crystal; case; method; remark; segregation energy relative to the equivalent site in bulk CoSi2 (negative if bound), most stable site [eV]
fluorite CoSi2 Σ3 (112)[1-10] symmetric tilt grain boundary with Cl replacing Si; segregant areal density 0.96 nm^-2; RPBE; not checked against measurements; -0.99